DFT results

V5Ni (Cmmm), at 6 GPa
functional: HSE06
remark: without LO-TO splitting
highest Γ-point phonon frequency: 323 1/cm

Sc<sub>2</sub>SeS (#194)
functional: LDA
formation energy: -2.09 eV per atom